Simulation summary

1. Cu4In3AlSe8 in P1, Ge substituting for In (site 3 of 3), 1 in 6: MACE-MPA-0 (machine-learned potential) substitution energy 1.14 eV